Crystal	Space group	Method	Remark	Result
Mo2IrPt	Pmm2	r2SCAN	-	Im ε_inter at ħω = 0.5 eV 47; Im ε_inter at ħω = 0.75 eV 48; Im ε_inter at ħω = 1 eV 39; Im ε_inter at ħω = 1.25 eV 33; Im ε_inter at ħω = 1.5 eV 30; Im ε_inter at ħω = 2 eV 30
Sr₅YS₆	C2/m	r2SCAN+rVV10	-	second-order elastic constant C46 16.3 GPa
La2RuIr3Si4	P-4m2	r2SCAN	-	ħω_p 3.84 eV; vF,rms 4.52 ×10⁵ m/s; resistivity–mean free path product (ρλ) 16.4 ×10⁻¹⁶ Ω m²; lowest Drude plasma frequency 1.70 eV; maximum plasma frequency 4.54 eV; ρ × λ (best axis) 12.0 ×10⁻¹⁶ Ω m²
NaGaNpO₅	C2/c	r2SCAN shifted to the HSE06 gap	-	RI at 589 nm (along b) 2.00; n(589 nm) at 5° from the a axis 2.01; refractive index (589 nm, nearly ⊥ ab plane) 2.05
KTi(CO₃)(PO₄)	P2₁	r2SCAN	-	formation energy per atom -2.4 eV/atom
C16H18O2	Fdd2	r2SCAN+rVV10	-	per-atom electron population of the occupied C(2p) states 2.9; occupied C 2p band center relative to the valence band maximum -4.99 eV; per-atom electron population of the occupied H(1s) states 0.7; occupied H 1s band center relative to the valence band maximum -5.51 eV; per-atom electron population of the occupied O(2p) states 4.2; occupied O 2p band center relative to the valence band maximum -4.63 eV
InGaPaCl₆	P3̄1c	r2SCAN+rVV10	-	m(Pa) 0.93 Bohr magnetons
GaBF₄	I4̄2m	r2SCAN	-	energy separation between the two highest valence bands 2.25 eV
K₂Th(BO₃)₂	R3̄m	r2SCAN	-	shortest B–O bond length 1.38 Å; shortest Th–O bond length 2.30 Å; shortest K–O bond length 2.91 Å
La₂NiCu₃Si₄	P4̄m2	r2SCAN	metallic, and in good metals electrons carry most of the heat	ratio of bulk to shear moduli (K/G) 1.62; longitudinal sound velocity vL 5.83 km/s; shear sound velocity 3.40 km/s; average sound velocity 3.77 km/s; characteristic Debye temperature Θ 438 K; minimum lattice thermal conductivity 1.1 W/m·K
PtCu2Zn	I-4m2	r2SCAN	-	bulk modulus B 178 GPa
C₂₀H₁₃Cl₂N₃	P1̄	HSE06	-	calculated Eg 3.9 eV